Calculated properties

| crystal | system | theory | Bader charge on the reacting Zn atom in the transition state [e] | Bader charge on the reacting O atom in the transition state [e] | Bader charge on the reacting In atom in the transition state [e] | Bader charge on the reacting C atom in the transition state [e] |
|---|---|---|---|---|---|---|
| adsorbate-free (10-10) surface of wurtzite-type ZnO | reaction InMe3 → InMe2* + Me* (dissociative adsorption), surface cell area 1.34 nm² | r²SCAN+rVV10 | 1.21 | -1.29 | 1.33 | -0.55 |